First-principles data

Compound  Case  Functional  Remark  Result
the reaction CH3Br* → CH3* + Br* on Mo(111)  -  r2SCAN+rVV10//rev-vdW-DF2  the same calculation in rev-vdW-DF2 missed its lab check  forward activation barrier from the adsorbed reactant 0.09 eV; Ea,app (from the gas-phase reactant) -0.79 eV
the reaction Ru(C2H5)Cp(CO)2* → Ru(C2H4)Cp(CO)2* + H* on Ru(0001) precovered with 7.5 H per nm²  1.59 nm² cell  optB88-vdW//rev-vdW-DF2  the same calculation in rev-vdW-DF2 missed its lab check on clean surfaces' barriers  forward activation barrier from the adsorbed reactant 0.78 eV; Ea,app (from the gas-phase reactant) -1.66 eV; transition-state destabilisation relative to the clean surface, both energies referenced to the gas (positive = less stable) 0.22 eV
formation of cyclo[C(CHCH2)CHCHCHCH]* and H* from cyclo[C(CHCH3)CHCHCHCH]* on the Ir(211) facet  -  RPBE//rev-vdW-DF2  -  forward activation barrier from the adsorbed reactant 0.51 eV; Ea,app (from the gas-phase reactant) -1.61 eV
reaction Zn(C2H5)(acac)* → Zn(acac)* + C2H5* on Rh(111)  acac: acetylacetonate  RPBE//rev-vdW-DF2  the reactant is unbound in this method, so this means little  forward activation barrier from the adsorbed reactant 0.02 eV